First-principles data

* the reaction Si2H6* + I* → SiH3SiH2* + HI* on Si-terminated TaSi2(10-12): r2SCAN+rVV10//rev-vdW-DF2 (remark: not checked against measurements; an adsorbate has partly split; the surface itself rearranges) surface reaction energy ΔE, each adsorbate in its own cell 1.30 eV
* the reaction Mo((CH3)3CN)2Cl2* + AlH3* → Mo((CH3)3CN)2Cl* + AlH3Cl* on Mo(110): rev-vdW-DF2 (remark: this method puts whole depositions too far uphill; a bond is so stretched that an adsorbate may be little more than its pieces) surface reaction energy ΔE, each adsorbate in its own cell 0.34 eV
* surface reaction CCHC(ads) → CHC(ads) + C(ads) on oxygen-covered Ru(0001) (3.9 O atoms/nm²), surface cell area 1.02 nm²: rev-vdW-DF2 (remark: not checked against measurements) surface reaction energy ΔE, each adsorbate in its own cell 0.49 eV
* the reaction BH2N(C(CH3)(NCH3))(CH3)* → BHN(C(CH3)(NCH3))(CH3)* + H* on Ni(111): rev-vdW-DF2 (remark: not checked against measurements) surface reaction energy ΔE, each adsorbate in its own cell -0.15 eV
* bond-breaking step that turns adsorbed CH3Br into adsorbed CH3 plus bromine adatom on Al/Sc-terminated Al3Sc(111): optB88-vdW//rev-vdW-DF2 (remark: not checked against measurements) surface reaction energy ΔE, each adsorbate in its own cell -1.69 eV
* methylated amorphous SiO2 (a model of SiOCH), with 2.8 Si-CH3 and 1.4 OH per nm², reaction [CH3O3S]* + Ru(EtCp)2 → EtCp* + [CH3O3S]Ru(EtCp) (Ru(EtCp)2 = bis(ethylcyclopentadienyl)ruthenium) at a full inhibitor layer of methanesulfonic acid (bound by MeSO3H + OH* → CH3SO3* + H2O; 0.7 per nm²), 1.45 nm² cell: rev-vdW-DF2//r2SCAN+rVV10 (remark: not checked against measurements; one patch of a glass that a learned potential made; the slab may have a lower form) reaction energy before product desorption, relative to the separated reactants 1.97 eV, ΔEr for non-interacting reactants going to non-interacting products 2.43 eV
* Si0.5Ge0.5(100)-2×1 capped with one H per dimer atom, etch step H(g) → H (on its neighbour Si), with the surface's Ge-Si parted (the first reaction of H• near the Ge-Si dimer bond of (*Si)2(*SiH)GeH), Si site with initial d(Si–H) = 1.49 Å and d(Si–Ge) = 2.38, 2.39, 2.44 Å, 1.22 nm² supercell: RPBE//r2SCAN+rVV10 (remark: not checked against measurements; one random arrangement of the alloy) reaction energy referenced to the separated reactants -1.15 eV
* dissociation of Mo(NH)Cl4* into MoCl4* and NH* on Mo/N-terminated β-Mo2N(001): RPBE//rev-vdW-DF2 (remark: this method puts whole depositions too far uphill) surface reaction energy ΔE, each adsorbate in its own cell -0.26 eV
* reaction Rh(MeCp)* + O* → Rh(cyclo[C(CH2)CHCHCHCH])* + OH* on Rh(111): r2SCAN+rVV10//rev-vdW-DF2 (remark: this method puts whole depositions too far uphill; the slab's lower magnetic state isn't used) surface reaction energy ΔE, each adsorbate in its own cell -0.15 eV
* fragmentation of surface-bound Co(CO)3(NO) into surface-bound Co(CO)3 and NO on silicon-terminated CoSi2(111) with 16.1 predeposited silicon atoms per square nanometer, surface cell area 1.12 nm²: rev-vdW-DF2 (remark: this method puts whole depositions too far uphill) surface reaction energy ΔE, each adsorbate in its own cell 0.36 eV
* amorphous TiO2 with 4.1 OH/nm², reaction O-H* + Ru(EtCp)(NC4H4) → O-Ru(NC4H4)* + EtCpH (Ru(EtCp)(NC4H4) = (ethylcyclopentadienyl)(pyrrolyl)ruthenium), 1.46 nm² supercell: r2SCAN+rVV10 (remark: not checked against measurements; one patch of a glass that a learned potential made; other bonds change too) ΔEr for non-interacting reactants going to non-interacting products 3.17 eV, ΔE_des (gaseous product) 3.25 eV
* the reaction MoOBr2* → MoBr2* + O* on Si-terminated hexagonal MoSi2(10-11): optB88-vdW//rev-vdW-DF2 (remark: this method puts whole depositions too far uphill) surface reaction energy ΔE, each adsorbate in its own cell 0.38 eV
* *CH3OH → *CH2OH + *H on Mo5Si3(110) (Si-terminated): RPBE//rev-vdW-DF2 (remark: not checked against measurements) surface reaction energy ΔE, each adsorbate in its own cell -0.06 eV
* elementary step TaF5* + AlCl3* → AlCl3F* + TaF4* on Al-terminated Al3Ta(110): rev-vdW-DF2 (remark: this method puts whole depositions too far uphill) surface reaction energy ΔE, each adsorbate in its own cell -0.27 eV
* *Al(CH3)2ClF → *Al(CH3)2Cl + *F on RuAl(100) (Al-terminated): RPBE//rev-vdW-DF2 (remark: this method puts whole depositions too far uphill) surface reaction energy ΔE, each adsorbate in its own cell 0.37 eV
* amorphous Al2O3 with 7.2 OH/nm², reaction [C4H9O3P]H* + Mo(NtBu)2(NMe2)2 → [C4H9O3P]Mo(NtBu)2(NMe2)* + HNMe2 (Mo(NtBu)2(NMe2)2 = bis(tert-butylimido)bis(dimethylamido)molybdenum) at a full inhibitor layer of butylphosphonic acid (bound by BuPO3H2 + OH* → PC4H10O3* + H2O; 5.4 per nm²), 1.11 nm² supercell: r2SCAN+rVV10 (remark: not checked against measurements; a chelated product may be lower; one patch of a glass that a learned potential made; the reference layer relaxed to a lower form; the slab has a lower form) reaction energy before product desorption, relative to the separated reactants -0.01 eV, ΔEr for non-interacting reactants going to non-interacting products 0.31 eV